Calculated properties

- 4H-SiC (P63mc), magnesium substituting for silicon paired with oxygen at an interstitial site (Mg_Si–O_i), 4H polytype, charge +1, spin 1/2, on the quasi-cubic site of Si, about C1 symmetry, nucleus: Si with 4 C at 1.86 to 1.88 Å, 1.86 Å from the atom with the most spin, the lower in isotropic coupling's size of 2 such: HSE06 hybrid DFT (remark: the isotropic part lacks core polarization) eigenvalue of A(²⁹Si) closest to zero 28.5 MHz, ²⁹Si A-tensor principal component of second-largest magnitude 29.1 MHz, ²⁹Si principal hyperfine coupling constant of largest magnitude 30.5 MHz